Ni3CuN [Pm-3m] was studied in r2SCAN, where its shear modulus equals 81 GPa and its Young's modulus equals 216 GPa.
Within Meep, on r²SCAN, Mg₃Pd₄Au [Pmmm] is found to have an image contrast of the mask's dense lines of 95.7 % and a mask-induced best-focus difference between two pitches of 11.1 nm.
Within the Boltzmann equation for a metal (r²SCAN, scaled by Ziman's formula, with PBEsol's spin-orbit correction), Zr₆Tc₅Au [P3̄m1] (spin-orbit: if heavy) is found to have a r2SCAN Ziman electron-phonon resistivity at 77 K, SOC-corrected where applicable of 2.04 μΩ cm.
Sc₂Rh₃Ge₅(201̄) surface [C2/c] was studied in r2SCAN, where its surface energy γ equals 1.1 J m⁻².
Within rev-vdW-DF2, Y₂N [R3̄m] is found to have an atomic volume of 21 Å³/atom.
HfTiW₄ [F4̄3m] was studied in r2SCAN, where its bulk modulus B0 equals 229 GPa.
Within r²SCAN+rVV10, CsV3O8 [P21/m] is found to have a theoretical density of 4.03 g/cm^3, an E_hull (compound itself excluded from the hull) of -21 meV/atom and an E_coh of 5.78 eV/atom.
Within r2SCAN, Mg₇Au₂Sn [R3̄m] is found to have an atomic volume of 21 Å³/atom.
Within r2SCAN, the (10-11) surface of GaZr3N2 [P63/mmc] is found to have a surface energy γ of 1.8 J m⁻².
Within r2SCAN, Hf4Fe2In5 [Pbam] is found to have an atomic volume of 20 Å³/atom.
Within r²SCAN+rVV10, NaGe₂N₃ [Cmc2₁] is found to have a theoretical density of 4.81 g/cm^3, an E_hull (compound itself excluded from the hull) of -126 meV/atom and an E_coh of 4.34 eV/atom.
TmP [Fm3̄m] was studied in r2SCAN, where its ρ(300 K) for 8 nm × 8 nm wire (r2SCAN, SOC-corrected where applicable) equals 104.3 μΩ cm, its Drude relaxation time at room temperature (r2SCAN, with any spin-orbit correction) equals 42.2 fs, its r2SCAN Ziman electron-phonon resistivity at 77 K, SOC-corrected where applicable equals 2.18 μΩ cm, its ωp (r2SCAN + SOC correction, if any) equals 2.03 eV, its r2SCAN phonon-limited temperature coefficient of resistivity α at room temperature with any correction for spin-orbit coupling equals 0.407 % per K and its resistivity along the most resistive direction divided by that along the least resistive (r²SCAN, any spin-orbit correction included) equals 1.00.